Calculated properties

- rhombohedral HfZrCN (R3m, #160), O_N, 14.3% O substitution: r2SCAN meta-GGA density of states within about 0.4 eV of the Fermi level 0.230 states/eV per atom
- TaN (P-62m): DFT (PBEsol) density of states within about 0.4 eV of the Fermi level 0.114 states/eV per atom
- orthorhombic Ni₃Fe (Cmmm, #65), Cu_Ni (next to 2 Fe and 10 Ni), 16.7% Cu substitution: DFT-LDA density of states within about 0.4 eV of the Fermi level 1.117 states/eV per atom, spin polarisation near the Fermi level -47.31 %, net spin moment of the cell 7.893 μB, largest spin moment on one atom 2.557 μB
- orthorhombic PtCu₅ (Cmmm, #65), neutral V_Cu (site 2 of 3), supercell of 36 atoms: r2SCAN meta-GGA density of states within about 0.4 eV of the Fermi level 0.332 states/eV per atom
- orthorhombic ordered Zr₀.₂₅Ti₀.₇₅Si₂ (Amm2, #38): r2SCAN meta-GGA density of states within about 0.4 eV of the Fermi level 0.265 states/eV per atom
- hexagonal MnSb (manganese monoantimonide) (P6₃/mmc, #194): DFT (PBEsol) density of states within about 0.4 eV of the Fermi level 0.815 states/eV per atom, spin polarisation near the Fermi level -30.14 %, largest spin moment on one atom 2.872 μB; vs experiment: ordered moment = 3.3 μB (powder, for Mn, 293 K, form factor extrapolated to H = 0, neutron diffraction)
- tetragonal Sc₂PBr₃ (P4/mmm, #123), S_P, on 1 of 4 sublattice sites: DFT (PBE) density of states within about 0.4 eV of the Fermi level 0.281 states/eV per atom
- rhombohedral SrAg₂Ga (R3̄m, #166): DFT (PBEsol) (remark: doubtful) density of states within about 0.4 eV of the Fermi level 0.461 states/eV per atom
- orthorhombic Ni₂TaCo₆Al₃ (Pmm2, #25): DFT-LDA density of states within about 0.4 eV of the Fermi level 0.874 states/eV per atom, spin polarisation near the Fermi level -23.49 %, largest spin moment on one atom 1.280 μB
- tetragonal La₂Sb (I4/mmm, #139): RPBE density of states within about 0.4 eV of the Fermi level 1.130 states/eV per atom
- tetragonal ThCu₂Si₂ (I4/mmm, #139), neutral Cuᵢ, supercell of 25 atoms: DFT (PBEsol) density of states within about 0.4 eV of the Fermi level 0.331 states/eV per atom
- triclinic InSbTe₃ (P1̄, #2), neutral Sb_In, supercell of 30 atoms: r2SCAN meta-GGA density of states within about 0.4 eV of the Fermi level 0.297 states/eV per atom
- tetragonal Hf₂Nb₂C₂PN (I4/mmm, #139), B_N, on 1 of 4 sublattice sites: DFT (PBE) density of states within about 0.4 eV of the Fermi level 0.362 states/eV per atom
- hexagonal WVSe₂Te₂ (P6̄m2, #187), neutral Seᵢ, supercell of 24 atoms: vdW-DF-C09 density of states within about 0.4 eV of the Fermi level 0.416 states/eV per atom, spin polarisation near the Fermi level -9.72 %, net spin moment of the cell 1.142 μB, largest spin moment on one atom 0.617 μB
- Ge2Si3C3Sn2 (Cm), neutral Si vacancy (site 3 of 3), 30-atom cell: DFT (PBE) density of states within about 0.4 eV of the Fermi level 0.147 states/eV per atom
- monoclinic NiCuAl₂ (Cm, #8), Fe_Cu, 16.7% Fe substitution: DFT (PBE) density of states within about 0.4 eV of the Fermi level 0.338 states/eV per atom, spin polarisation near the Fermi level -10.78 %, net spin moment of the cell 0.970 μB, largest spin moment on one atom 1.034 μB
- monoclinic In₆Al₂N₇As (Cm, #8), Ge_In (site 5 of 6), on 1 of 12 sublattice sites: DFT (PBE) density of states within about 0.4 eV of the Fermi level 0.109 states/eV per atom
- orthorhombic Ti₂NbCN₂ (Imm2, #44), P_N (site 2 of 2), 10% P substitution: r²SCAN+rVV10 density of states within about 0.4 eV of the Fermi level 0.383 states/eV per atom
- tetragonal SnTe₂ (tin ditelluride) (I4₁/amd, #141): DFT-LDA density of states within about 0.4 eV of the Fermi level 0.684 states/eV per atom
- trigonal TaVC (P3m1, #156): r2SCAN meta-GGA density of states within about 0.4 eV of the Fermi level 0.417 states/eV per atom
- trigonal AuCuSn₂ (P3m1, #156), neutral V_Sn (site 2 of 6), supercell of 36 atoms: PBE+D3(BJ) density of states within about 0.4 eV of the Fermi level 0.364 states/eV per atom
- monoclinic Nb₂W₂S₇Se (Pm, #6): optB88-vdW (remark: doubtful) density of states within about 0.4 eV of the Fermi level 0.460 states/eV per atom
- monoclinic Pd₃BiSbSe₂ (C2/m, #12): PW91 density of states within about 0.4 eV of the Fermi level 0.343 states/eV per atom
- Si4Ge3C (P-43m), neutral Ge-on-C antisite, 32-atom cell: GFN1-xTB (tight binding) density of states within about 0.4 eV of the Fermi level 0.110 states/eV per atom